formula & space group & theory & result \\
\hline
Ag1 Ba1 Sb1 Se3 & #15 & r2SCAN+rVV10 & effective electron mass at 9° to the a direction 0.39 m₀; electron effective mass along the b axis 0.78 m₀; electron effective mass along a direction 9° from the reciprocal axis c* 1.7 m₀ \\
F5 Hg1 Mg1 Na1 & #15 & DFT-r2SCAN & electron effective mass along the b axis 0.72 m₀; me* along [10−1] 0.80 m₀; electron effective mass along a direction 3° from [101] 0.94 m₀ \\
Ba4GaTaO8 & Cmmm & DFT-r2SCAN & electron effective mass along [100] 0.61 m₀; electron effective mass along the b axis 0.72 m₀; effective mass of electrons along the crystallographic c axis 0.78 m₀ \\
InGaAsP & R3m & r2SCAN+rVV10 & mn* parallel to the (001) plane 0.065 m₀; effective mass of electrons along the crystallographic c axis 0.12 m₀ \\
Ce1 Cs1 S3 & #12 & r2SCAN+rVV10 & electron effective mass along a direction 21° from the reciprocal axis c* 32 m₀ \\
ordered Rb0.2K0.8H & #12 & DFT-r2SCAN & electron effective mass along the b axis 0.50 m₀; electron effective mass along a direction 12° from [101] 0.53 m₀; electron effective mass along a direction 8° from [10−1] 0.56 m₀ \\
Ag2 Li1 O4 Pu1 & #10 & DFT-r2SCAN & electron effective mass along [100] 3.0 m₀; electron effective mass along the b axis 29 m₀ \\
C3H10N2O3 & #14 & r2SCAN+rVV10 & electron effective mass along a direction 2° from [101] 1.0 m₀; electron effective mass along the b axis 1.1 m₀; electron effective mass along a direction 4° from [10−1] 2.2 m₀ \\
Ca1 Sc2 Te4 & #63 & r2SCAN+rVV10 & electron effective mass along [100] 0.28 m₀; electron effective mass along the b axis 1.0 m₀; effective mass of electrons along the crystallographic c axis 1.2 m₀ \\
Cl4 Na2 Sr1 & #63 & r2SCAN+rVV10 & electron effective mass along [100] 0.48 m₀; electron effective mass along the b axis 0.96 m₀; effective mass of electrons along the crystallographic c axis 1.1 m₀ \\
bismuth scandium oxide & #15 & DFT-r2SCAN & effective electron mass at 32° to the a direction 0.38 m₀; electron effective mass along the b axis 0.66 m₀; electron effective mass along a direction 32° from the reciprocal axis c* 0.78 m₀ \\
Ca2(OH)2IBr & Cm & DFT-r2SCAN & mn* at 12° to the bc-plane normal 0.36 m₀; electron effective mass along the b axis 0.37 m₀; effective mass of electrons at an angle of 12° to the crystallographic c axis 0.38 m₀ \\
Hg2SnSe4 & I-4 & r2SCAN+rVV10 & mn* parallel to the (001) plane 0.082 m₀; effective mass of electrons along the crystallographic c axis 0.10 m₀ \\
Dy1 S6 Sc2 Tl3 & #12 & DFT-r2SCAN & electron effective mass along a direction 21° from [101] 0.83 m₀; electron effective mass along a direction 12° from [10−1] 0.88 m₀; electron effective mass along the b axis 1.0 m₀ \\
SrAuScSe3 & Cmcm & DFT-r2SCAN & electron effective mass along [100] 0.48 m₀; electron effective mass along the b axis 2.4 m₀; effective mass of electrons along the crystallographic c axis 2.9 m₀ \\
K2Mg(H2P2O7)2·2H2O & #2 & DFT-r2SCAN & effective electron mass at 19° to the a direction 0.51 m₀; effective mass of electrons at an angle of 22° to the crystallographic c axis 0.54 m₀; effective electron mass along a direction 25° from [010] 0.56 m₀ \\